DFT results

La5Si4 (C2/m, no. 12); hybrid DFT (HSE06); DOS near EF (about ±0.2 eV) 0.593 states/eV per atom